{"formula": "Mo", "sg": "Im-3m, cubic", "case": "substitutional-interstitial Cu-B pair (Cu on the Mo site), cell with 108 lattice sites, defect–defect distance 3.51 Å, 2 bridging host atoms, B 6-fold coordinated to Mo", "xc": "DFT-r2SCAN", "remark": "not checked against measurements; the interaction reaches far, so further shells and periodic images may matter", "binding energy (positive if they attract) [eV]": 0.116}
{"formula": "one In atom on free-standing pristine monolayer 1H-WSe2, at 4% biaxial tension", "xc": "rev-vdW-DF2 on r2SCAN+rVV10 geometries", "remark": "the same calculation in r2SCAN+rVV10 missed its lab check", "binding energy (at its deepest site, against the free atom, positive if bound) [eV]": 1.25, "energy relative to the free atom (at the transition state for passing through) [eV]": 2.60}
{"formula": "single F atom on a freestanding 1H-WSe2 monolayer with one Se vacancy in the top surface", "xc": "rev-vdW-DF2 on r2SCAN+rVV10 geometries", "remark": "barely checked against measurements", "binding energy (at its deepest site, against the free atom, positive if bound) [eV]": 4.26, "energy relative to ½ F2 (at its deepest site) [eV]": -3.09, "energy relative to an adatom on the pristine sheet (at its deepest site) [eV]": -2.32}
{"formula": "Cu", "sg": "Fm-3m", "case": "Ir-H pair (Ir on Cu's site and interstitial H), 108-site supercell, 4.00 Å apart, sharing 1 host neighbour, H beside 6 Cu", "xc": "DFT-r2SCAN", "remark": "not checked against measurements", "binding energy (positive if they attract) [eV]": 0.027}
{"formula": "Co", "sg": "Fm-3m, cubic", "case": "substitutional-interstitial Ti-O pair (Ti on the Co site), 108-site cell, pair distance 3.08 Å, 3 common host neighbours, O with 6 Co neighbours, moments antiparallel", "xc": "RPBE on rescaled r2SCAN geometries", "remark": "not checked against measurements", "binding energy (positive if they attract) [eV]": -0.028}
{"formula": "one Au atom on free-standing single-layer 1H-MoS2 with 2 S vacancies at nearest separation across the two faces, at +4% (tensile) biaxial strain", "xc": "HSE06+rVV10 on r2SCAN+rVV10 geometries", "remark": "the same calculation in r2SCAN+rVV10 missed its lab check", "binding energy (at its deepest site, against the free atom, positive if bound) [eV]": 3.99, "energy relative to the free atom (at the transition state for passing through) [eV]": -3.12, "energy relative to an adatom on the pristine sheet (at its deepest site) [eV]": -3.16, "energy relative to an adatom on the pristine sheet (at the transition state for passing through) [eV]": -2.29}
{"formula": "Sr adatom on a free-standing 1H-MoTe2 monolayer with a V_Te2 column vacancy (top and bottom Te of the same column missing)", "xc": "RPBE on r2SCAN+rVV10 geometries", "remark": "the same calculation in r2SCAN+rVV10 missed its lab check", "binding energy (at its deepest site, against the free atom, positive if bound) [eV]": 2.60, "energy relative to the free atom (at the transition state for passing through) [eV]": -0.64, "energy relative to an adatom on the pristine sheet (at its deepest site) [eV]": -2.18, "energy relative to an adatom on the pristine sheet (at the transition state for passing through) [eV]": -0.22}
{"formula": "Ru", "sg": "P63/mmc, hexagonal", "case": "substitutional-interstitial Al-O pair (Al on the Ru site), 96-site supercell, pair distance 1.75 Å, no shared host neighbors, O coordinated to 3 Ru", "xc": "RPBE on rescaled r2SCAN geometries", "remark": "not checked against measurements", "binding energy (positive if they attract) [eV]": 0.815}
{"formula": "one N atom on free-standing graphene with a six-atom hole (one ring)", "xc": "rev-vdW-DF2 on r2SCAN+rVV10 geometries", "remark": "barely checked against measurements", "binding energy (at its deepest site, against the free atom, positive if bound) [eV]": 7.55, "energy relative to ½ N2 (at its deepest site) [eV]": -2.43, "energy relative to an adatom on the pristine sheet (at its deepest site) [eV]": -6.76}
{"formula": "Rh", "sg": "Fm-3m, cubic", "case": "substitutional-interstitial Ti-C pair (Ti on the Rh site), cell with 108 lattice sites, defect–defect distance 2.19 Å, 4 bridging host atoms, C 5-fold coordinated to Rh", "xc": "RPBE on rescaled r2SCAN geometries", "remark": "not checked against measurements", "binding energy (positive if they attract) [eV]": -0.044}
{"formula": "NiSi", "sg": "Pnma, orthorhombic", "case": "pair of substitutional Al on the Si site and off-centre substitutional N on the Ni site, MnP prototype, 96 sites in the supercell, d = 4.05 Å, site distance 3.48 Å, common host neighbours: 1, 3 Si + 1 Ni around N", "xc": "DFT-r2SCAN", "remark": "not checked against measurements; may include binding to the vacancy beside N; the interaction reaches far, so further shells and periodic images may matter", "binding energy (positive if they attract) [eV]": 0.100}
{"formula": "one K atom on free-standing monolayer 1H-MoTe2 with one Mo vacancy", "xc": "HSE06+rVV10 on r2SCAN+rVV10 geometries", "remark": "the same calculation in r2SCAN+rVV10 missed its lab check", "binding energy (at its deepest site, against the free atom, positive if bound) [eV]": 2.43, "energy relative to the free atom (at the transition state for passing through) [eV]": 0.27, "energy relative to an adatom on the pristine sheet (at its deepest site) [eV]": -0.86, "energy relative to an adatom on the pristine sheet (at the transition state for passing through) [eV]": 1.83}
{"formula": "Ir", "sg": "Fm-3m, cubic", "case": "Ru_Ir–O_Ir pair (with O off-center), 108-site supercell, pair separation 1.97 Å, lattice-site separation 2.72 Å, 2 common host neighbors, O coordinated by 2 Ir", "xc": "RPBE on rescaled r2SCAN geometries", "remark": "the same calculation in r2SCAN missed its lab check on indium's pairs in Cu and Ag; may include binding to the vacancy beside O", "binding energy (positive if they attract) [eV]": 0.217}
{"formula": "Nb adatom on a free-standing 1T-SnS2 monolayer containing a single top-layer S vacancy", "xc": "r2SCAN+rVV10", "remark": "this method missed its lab check", "binding energy (at its deepest site, against the free atom, positive if bound) [eV]": 8.15, "energy relative to bulk Nb (at its deepest site) [eV]": -1.39, "energy relative to an adatom on the pristine sheet (at its deepest site) [eV]": -2.72}
{"formula": "Ca adatom on a free-standing 1H-MoTe2 monolayer with a V_Te2 column vacancy (top and bottom Te of the same column missing)", "xc": "HSE06+rVV10 on r2SCAN+rVV10 geometries", "remark": "the same calculation in r2SCAN+rVV10 missed its lab check", "binding energy (at its deepest site, against the free atom, positive if bound) [eV]": 3.43, "energy relative to the free atom (at the transition state for passing through) [eV]": -2.63, "energy relative to an adatom on the pristine sheet (at its deepest site) [eV]": -2.04, "energy relative to an adatom on the pristine sheet (at the transition state for passing through) [eV]": -1.24}
{"formula": "one F atom on free-standing graphene with a six-atom hole (one ring) whose 6 rim atoms each carry one F", "xc": "HSE06-D3(BJ) on r2SCAN+rVV10 geometries", "remark": "barely checked against measurements", "binding energy (at its deepest site, against the free atom, positive if bound) [eV]": 2.39, "energy relative to ½ F2 (at its deepest site) [eV]": -1.64, "energy relative to an adatom on the pristine sheet (at its deepest site) [eV]": -1.15}
{"formula": "lone V adatom on a suspended 1H-MoS2 sheet, one layer thick, where the three S columns around one ring are vacant", "xc": "rev-vdW-DF2 on r2SCAN+rVV10 geometries", "remark": "the same calculation in r2SCAN+rVV10 missed its lab check", "binding energy (at its deepest site, against the free atom, positive if bound) [eV]": 5.77, "energy relative to the free atom (at the transition state for passing through) [eV]": -4.22, "energy relative to an adatom on the pristine sheet (at its deepest site) [eV]": -3.12, "energy relative to an adatom on the pristine sheet (at the transition state for passing through) [eV]": -1.56}
{"formula": "single Cl atom on a freestanding 1H-MoS2 monolayer with one S vacancy in the top surface", "xc": "rev-vdW-DF2 on r2SCAN+rVV10 geometries", "remark": "barely checked against measurements", "binding energy (at its deepest site, against the free atom, positive if bound) [eV]": 3.17, "energy relative to ½ Cl2 (at its deepest site) [eV]": -1.75, "energy relative to an adatom on the pristine sheet (at its deepest site) [eV]": -2.18}
{"formula": "one Hf atom on free-standing monolayer GaS with one S vacancy in the upper face", "xc": "r2SCAN+rVV10", "remark": "this method missed its lab check; a lower state that displaces an atom of the sheet isn't counted", "binding energy (at its deepest site, against the free atom, positive if bound) [eV]": 5.26, "energy relative to bulk Hf (at its deepest site) [eV]": 1.42, "energy relative to an adatom on the pristine sheet (at its deepest site) [eV]": -4.13}
{"formula": "NiAl", "sg": "Pm-3m, cubic", "case": "fluorine-oxygen complex with each atom occupying its own nickel vacancy in an off-centre position, CsCl prototype, supercell of 108 sites, d = 4.52 Å, d_site = 4.96 Å, no host neighbours in common, F next to 2 Al, O next to 4 Al and 1 Ni", "xc": "PBEsol on rescaled r2SCAN geometries", "remark": "not checked against measurements; may include binding to the vacancies beside the guests; the interaction reaches far, so further shells and periodic images may matter", "binding energy (positive if they attract) [eV]": 0.176}
{"formula": "one Pb atom on a free-standing 1H-MoSe2 monolayer with an Se tetravacancy, two adjacent sites vacant in both the top and bottom faces", "xc": "RPBE on r2SCAN+rVV10 geometries", "remark": "the same calculation in r2SCAN+rVV10 missed its lab check", "binding energy (at its deepest site, against the free atom, positive if bound) [eV]": 2.77, "energy relative to the free atom (at the transition state for passing through) [eV]": -0.47, "energy relative to an adatom on the pristine sheet (at its deepest site) [eV]": -2.22, "energy relative to an adatom on the pristine sheet (at the transition state for passing through) [eV]": 0.08}
{"formula": "lone tin adatom on suspended monolayer 1H-WS2 with one W vacancy and its entire first S coordination shell of six atoms also vacant", "xc": "RPBE on r2SCAN+rVV10 geometries", "remark": "the same calculation in r2SCAN+rVV10 missed its lab check; the empty opening is metastable", "binding energy (at its deepest site, against the free atom, positive if bound) [eV]": 6.88, "energy relative to an adatom on the pristine sheet (at its deepest site) [eV]": -6.41}
{"formula": "RuAl", "sg": "Pm-3m, cubic", "case": "substitutional-interstitial Ti-C pair (Ti on the Al site), CsCl prototype, 108-site supercell, pair distance 4.52 Å, 1 common host neighbour, C coordinated by 2 Al and 4 Ru", "xc": "PBEsol on rescaled r2SCAN geometries", "remark": "not checked against measurements", "binding energy (positive if they attract) [eV]": -0.026}
{"formula": "one Mn atom on free-standing pristine monolayer h-BN, at 2% biaxial tension", "xc": "rev-vdW-DF2 on r2SCAN+rVV10 geometries", "remark": "the same calculation in r2SCAN+rVV10 missed its lab check", "binding energy (at its deepest site, against the free atom, positive if bound) [eV]": 0.16, "energy relative to the free atom (at the transition state for passing through) [eV]": 5.39}